First-principles data

| Compound | Space group | Theory | Remark | Result |
|---|---|---|---|---|
| AuNb7 | Im-3m | PET-OMAD-S (machine-learned potential) | - | mixing enthalpy (reference states: Nb and Au, both in space group Im-3m) -42.33 meV/atom; ν (Hill average) 0.359; longitudinal sound velocity v_l (polycrystalline) 4.785 km/s; polycrystalline shear wave velocity 2.243 km/s; Θ_D (elastic) 290.4 K |
| Au7Nb | Im-3m | PET-OMAD-S (machine-learned potential) | doubtful: the cell and its end members may not have kept one structure | mixing enthalpy (reference states: Nb and Au, both in space group Im-3m) 117.0 meV/atom |